First-principles data

Calculations on SrGe(BO3)2 (R-3) (evaluated at temperature T = 300 K) with r2SCAN yield a frequency below which phonons contribute 50% of κL of 72 cm^-1 and a frequency below which phonons contribute 90% of κL of 198 cm^-1. Calculations on MnCu7 (Fm-3m) (at 600 K) with r2SCAN yield a frequency below which phonons contribute 50% of κL of 99 cm^-1 and a frequency below which phonons contribute 90% of κL of 178 cm^-1. Calculations on AuSeO3 (P-1) (evaluated at temperature T = 300 K) with r2SCAN+rVV10 yield a frequency below which phonons contribute 50% of κL of 43 cm^-1 and a frequency below which phonons contribute 90% of κL of 175 cm^-1. With r2SCAN, we obtain for RuGa2 (Fddd) (at 300 K) a frequency below which phonons contribute 50% of κL of 82 cm^-1 and a frequency below which phonons contribute 90% of κL of 195 cm^-1. With r2SCAN+rVV10, we obtain for CrMoS4 (P-6m2) (at 300 K) a frequency below which phonons contribute 50% of κL of 99 cm^-1 and a frequency below which phonons contribute 90% of κL of 173 cm^-1. With r2SCAN+rVV10, we obtain for SrSe2 (I4/mcm) (at 600 K) a frequency below which phonons contribute 50% of κL of 60 cm^-1 and a frequency below which phonons contribute 90% of κL of 114 cm^-1. With r2SCAN+U, we obtain for huntite-type neodymium ferroborate (evaluated at temperature T = 600 K) a frequency below which phonons contribute 50% of κL of 102 cm^-1 and a frequency below which phonons contribute 90% of κL of 289 cm^-1. With r2SCAN, we obtain for SrMg2O3 (Immm) (at 300 K) a frequency below which phonons contribute 50% of κL of 104 cm^-1 and a frequency below which phonons contribute 90% of κL of 403 cm^-1. With r2SCAN, we obtain for Sr2NBr (R-3m) (at 300 K) a frequency below which phonons contribute 50% of κL of 68 cm^-1 and a frequency below which phonons contribute 90% of κL of 133 cm^-1. With r2SCAN, we obtain for CuMn2GeS4 (I-42m) (at 300 K) a frequency below which phonons contribute 50% of κL of 46 cm^-1 and a frequency below which phonons contribute 90% of κL of 111 cm^-1. With r2SCAN, we obtain for Ba2Ru3O10 (C2/m) (evaluated at temperature T = 300 K) a frequency below which phonons contribute 50% of κL of 53 cm^-1 and a frequency below which phonons contribute 90% of κL of 255 cm^-1. With r2SCAN, we obtain for Sr2NbWN5 (Cmc21) (evaluated at temperature T = 300 K) a frequency below which phonons contribute 50% of κL of 63 cm^-1 and a frequency below which phonons contribute 90% of κL of 170 cm^-1. With r2SCAN+rVV10, we obtain for Cu2InAlTe4 (I-4) (evaluated at temperature T = 300 K) a frequency below which phonons contribute 50% of κL of 30 cm^-1 and a frequency below which phonons contribute 90% of κL of 68 cm^-1. With r2SCAN, we obtain for BaPr2PdO5 (P4/mbm) (evaluated at temperature T = 300 K) a frequency below which phonons contribute 50% of κL of 62 cm^-1 and a frequency below which phonons contribute 90% of κL of 275 cm^-1. With r2SCAN, we obtain for rock-salt ScS (Fm-3m) (at 600 K) a frequency below which phonons contribute 50% of κL of 85 cm^-1 and a frequency below which phonons contribute 90% of κL of 125 cm^-1. Calculations on BaCuV2O7 (Pnma) (evaluated at temperature T = 300 K) with r2SCAN yield a frequency below which phonons contribute 50% of κL of 57 cm^-1 and a frequency below which phonons contribute 90% of κL of 264 cm^-1. Calculations on Al2TeSe2 (I41md) (evaluated at temperature T = 600 K) with r2SCAN+rVV10 yield a frequency below which phonons contribute 50% of κL of 25 cm^-1 and a frequency below which phonons contribute 90% of κL of 110 cm^-1. With r2SCAN+U, we obtain for NiGeF6 (R-3) (evaluated at temperature T = 300 K) a frequency below which phonons contribute 50% of κL of 70 cm^-1 and a frequency below which phonons contribute 90% of κL of 154 cm^-1. Calculations on Na4OsH6 (R-3c) (at 300 K) with r2SCAN yield a frequency below which phonons contribute 50% of κL of 46 cm^-1 and a frequency below which phonons contribute 90% of κL of 103 cm^-1. With r2SCAN, we obtain for SrCaSi (Pnma) (evaluated at temperature T = 300 K) a frequency below which phonons contribute 50% of κL of 46 cm^-1 and a frequency below which phonons contribute 90% of κL of 160 cm^-1. Calculations on BaGa2Se4 (Cccm) (evaluated at temperature T = 600 K) with r2SCAN+rVV10 yield a frequency below which phonons contribute 50% of κL of 35 cm^-1 and a frequency below which phonons contribute 90% of κL of 115 cm^-1. With r2SCAN, we obtain for Cu2ZnSnSe3S (Cm) (evaluated at temperature T = 300 K) a frequency below which phonons contribute 50% of κL of 29 cm^-1 and a frequency below which phonons contribute 90% of κL of 68 cm^-1. Calculations on Y3O3Se (R-3) (evaluated at temperature T = 600 K) with r2SCAN yield a frequency below which phonons contribute 50% of κL of 70 cm^-1 and a frequency below which phonons contribute 90% of κL of 136 cm^-1. Calculations on beta-sodium ferrite (evaluated at temperature T = 300 K) with r2SCAN+U yield a frequency below which phonons contribute 50% of κL of 64 cm^-1 and a frequency below which phonons contribute 90% of κL of 178 cm^-1.